| Crystal | Space group | System | Functional | D(E) averaged from about 0.2 eV below to about 0.2 eV above E_F [states/eV per atom] |
|---|---|---|---|---|
| trigonal HfSeTe | P3m1, No. 156 | two-dimensional structure, 1-layer slab | rSCAN | 0.138 |